Simulation summary

Q: What does PBE give for YReSi (yttrium rhenium silicide) in P4/nmm, tetragonal?
A: The density of states within about 0.2 eV of the Fermi level is 0.853 states/eV per atom.